| Formula | Method | Remark | Atomic exchange rate per path, adatom with surface atom, at 25 °C [s⁻¹] | Atomic exchange rate per path, adatom with surface atom, at 100 °C [s⁻¹] | Atomic exchange rate per path, adatom with surface atom, at 250 °C [s⁻¹] | Atomic exchange rate per path, adatom with surface atom, at 400 °C [s⁻¹] |
|---|---|---|---|---|---|---|
| single Zr adatom on the Cu(110) surface | transition-state theory on PBEsol with r2SCAN+rVV10's prefactor | the same calculation in r2SCAN+rVV10 missed its lab check on barriers; the adatom is metastable, as it's lower once it enters or rearranges the surface; the prefactor is assumed, and may be tenfold off; only a scale, as the barrier is under 3 kT | 4.6e+11 | 6e+11 | 8.2e+11 | 9.7e+11 |